DFT results

Task: estimate the rev-vdW-DF2 result for a 4-atom Re cluster on monolayer WS2 (unreacted with the surface) (remark: the same calculation in r2SCAN+rVV10 missed its lab check; rests on an intact structure that is metastable against reacting with the surface).
Answer: energy of the heaped or upright form less the flat-lying form -1.09 eV